formula	space group	system	method	remark	strain component in the direction normal to (001) [%]
MgZnSe2	P-4m2	+1.5% biaxial strain in the (001) plane	r2SCAN meta-GGA	-	-1.839
tetragonal YNbO$_4$	I4$_1$/a	(001) plane strained biaxially by +1.6%	r2SCAN meta-GGA	-	-0.993
O5 Sb2	Fdd2	(001) plane strained biaxially by -1%	r2SCAN meta-GGA	doubtful: two programs disagree under PBEsol	1.503
Cs2 F4 Sr1	I4/mmm	(001) plane strained biaxially by +0.5%	r2SCAN meta-GGA	-	-0.288
Al2 C1 O1	P$\bar{4}$m2	(001) plane strained biaxially by -2%	r2SCAN meta-GGA	-	2.761
In1 Nb5	P4/mmm	(001) plane strained biaxially by +2.4%	r2SCAN meta-GGA	-	-2.198
Al2 As1 Sb1	I$\bar{4}$2d	(001) plane strained biaxially by +1.2%	r2SCAN meta-GGA	-	-1.162
In1 V2	I4/mmm	(001) plane strained biaxially by -1%	r2SCAN meta-GGA	-	0.878
Hg1 Mg1 Se2	P$\bar{4}$m2	(001) plane strained biaxially by +1.2%	r2SCAN meta-GGA	-	-1.840
Mg2CdZnO4	I-42m	+1.6% biaxial strain in the (001) plane	r2SCAN meta-GGA	-	-2.693
Mg1 Pt2 Sc1 Y1	I$\bar{4}$m2	(001) plane strained biaxially by +0.5%	r2SCAN meta-GGA	-	-0.442
Ge1 Hf2	I4/mcm	(001) plane strained biaxially by -3%	r2SCAN meta-GGA	-	1.837
Cd2 Ge1 Se4	I$\bar{4}$2m	(001) plane strained biaxially by +0.8%	r2SCAN meta-GGA	-	-1.102
Al1 Cu2 In1 Se4	I$\bar{4}$	(001) plane strained biaxially by +1.5%	HSE06 hybrid DFT	-	-1.840
CdZnGe2Bi4	I-4	-3% biaxial strain in the (001) plane	r2SCAN meta-GGA	-	3.592
chalcopyrite AgAlS2	I-42d	+2.4% biaxial strain in the (001) plane	r2SCAN meta-GGA	-	-3.596
Cu1 O4 Sr2 Zn1	P4/mmm	(001) plane strained biaxially by +1%	r2SCAN meta-GGA	-	-0.492
SnGeSi6	P-42m	-1.2% biaxial strain in the (001) plane	r2SCAN meta-GGA	-	0.890
scheelite-type CaMoO$_4$	I4$_1$/a	(001) plane strained biaxially by +2%	r2SCAN meta-GGA	-	-1.439
cristobalite-type AlPO$_4$	I$\bar{4}$	(001) plane strained biaxially by -3%	HSE06 hybrid DFT	-	1.328
F2 Fe2 O1 Pb2 S2	I4/mmm	(001) plane strained biaxially by -3%	r2SCAN meta-GGA	-	3.497
Co2 Nb1 Ti8 V1	I4/mmm	(001) plane strained biaxially by +3%	DFT (PBEsol)	-	-3.384
Ba1 Ni2 P2	I4/mmm	(001) plane strained biaxially by +3.6%	DFT (PBEsol)	-	-4.009
Be1 Te4 Zn3	I$\bar{4}$2m	(001) plane strained biaxially by +2%	r2SCAN meta-GGA	-	-2.065
Mg1 O4 Zn3	P$\bar{4}$m2	(001) plane strained biaxially by +1%	r2SCAN meta-GGA	-	-1.485
Se1 Ta2	P4/nmm	(001) plane strained biaxially by +3%	r2SCAN+D3(BJ)	-	-1.841
Al4 As1 P3	P$\bar{4}$m2	(001) plane strained biaxially by -1%	r2SCAN meta-GGA	-	0.961
Ca1 Cs1 P1	P4/nmm	(001) plane strained biaxially by +0.5%	r2SCAN meta-GGA	-	-0.422
Mg2SSe	I-42d	-2% biaxial strain in the (001) plane	r2SCAN meta-GGA	-	2.661
Ag1 Al1 Mg2 Se4	I$\bar{4}$2m	(001) plane strained biaxially by +0.8%	r2SCAN meta-GGA	-	-1.197
Au1 Pt5	P4/mmm	(001) plane strained biaxially by +1.2%	r2SCAN meta-GGA	-	-1.886
Al1 Pd2 Ta1	P4/mmm	(001) plane strained biaxially by -1%	r2SCAN meta-GGA	-	1.283